Computed values

| formula | space group | functional | result |
|---|---|---|---|
| Rb2W4O13 | Cmm2 | DFT (r2SCAN) | maximum longitudinal piezoelectric stress coefficient 3.93 C m⁻²; d_h 12.9 pC/N; highest piezoelectric coupling k² for thickness-longitudinal vibration 41.0 %; lowest principal piezoelectric d coefficient (E ∥ polar axis) -11.2 pC/N; maximum thickness-shear electromechanical coupling coefficient k² 6.6 %; maximum effective transverse piezoelectric coefficient e31,f 2.41 C m⁻² |
| SrAcAlO4 | #107 | DFT (PBEsol) | maximum longitudinal piezoelectric stress coefficient 1.85 C m⁻²; piezoelectric charge coefficient d_33 along the direction of its maximum 14.2 pC/N; maximum longitudinal piezoelectric voltage coefficient 77.7 mV m/N; largest shear component of the piezoelectric tensor d_ij 15.1 pC/N; d_h 3.5 pC/N; highest piezoelectric coupling k² for thickness-longitudinal vibration 9.3 % |
| Li2HgCl4 | I-42m | DFT (LDA) | maximum longitudinal piezoelectric stress coefficient 0.41 C m⁻²; piezoelectric charge coefficient d_33 along the direction of its maximum 22.7 pC/N; maximum longitudinal piezoelectric voltage coefficient 325.1 mV m/N; largest shear component of the piezoelectric tensor d_ij 53.3 pC/N; d_h 0.0 pC/N; highest piezoelectric coupling k² for thickness-longitudinal vibration 8.9 % |
| orthorhombic κ-Ga2O3 | - | DFT (r2SCAN) | maximum longitudinal piezoelectric stress coefficient 0.96 C m⁻²; piezoelectric charge coefficient d_33 along the direction of its maximum 7.2 pC/N; maximum longitudinal piezoelectric voltage coefficient 42.9 mV m/N; largest shear component of the piezoelectric tensor d_ij 15.5 pC/N; d_h 1.1 pC/N; highest piezoelectric coupling k² for thickness-longitudinal vibration 2.0 % |
| ZnBeCl4 | I-4 | DFT (r2SCAN) | maximum longitudinal piezoelectric stress coefficient 0.11 C m⁻²; piezoelectric charge coefficient d_33 along the direction of its maximum 4.8 pC/N; maximum longitudinal piezoelectric voltage coefficient 113.3 mV m/N; largest shear component of the piezoelectric tensor d_ij 17.3 pC/N; d_h 0.0 pC/N; highest piezoelectric coupling k² for thickness-longitudinal vibration 0.8 % |
| Sm3TaO7 | Amm2 | DFT (PBEsol) | maximum longitudinal piezoelectric stress coefficient 1.88 C m⁻²; piezoelectric charge coefficient d_33 along the direction of its maximum 18.9 pC/N; maximum longitudinal piezoelectric voltage coefficient 73.1 mV m/N; largest shear component of the piezoelectric tensor d_ij 20.5 pC/N; d_h 9.8 pC/N; highest piezoelectric coupling k² for thickness-longitudinal vibration 10.7 % |
| Li2CaGeO4 | #121 | DFT (PBEsol) | maximum longitudinal piezoelectric stress coefficient 1.14 C m⁻²; piezoelectric charge coefficient d_33 along the direction of its maximum 13.5 pC/N; maximum longitudinal piezoelectric voltage coefficient 115.5 mV m/N; largest shear component of the piezoelectric tensor d_ij 48.4 pC/N; d_h 0.0 pC/N; highest piezoelectric coupling k² for thickness-longitudinal vibration 8.4 % |
| Na7Zn3Cl13 | #173 | DFT (r2SCAN) | maximum longitudinal piezoelectric stress coefficient 0.31 C m⁻²; d_h 21.6 pC/N; highest piezoelectric coupling k² for thickness-longitudinal vibration 9.7 %; lowest principal piezoelectric d coefficient (E ∥ polar axis) -11.4 pC/N; maximum effective transverse piezoelectric coefficient e31,f 0.47 C m⁻²; highest thin-film figure of merit for energy harvesting (e31,f²/ε) 3.3 GPa |
| Li2CaSiO4 | I-42m | DFT (PBEsol) | maximum longitudinal piezoelectric stress coefficient 0.94 C m⁻²; piezoelectric charge coefficient d_33 along the direction of its maximum 8.5 pC/N; maximum longitudinal piezoelectric voltage coefficient 83.9 mV m/N; largest shear component of the piezoelectric tensor d_ij 30.4 pC/N; d_h 0.0 pC/N; highest piezoelectric coupling k² for thickness-longitudinal vibration 5.3 % |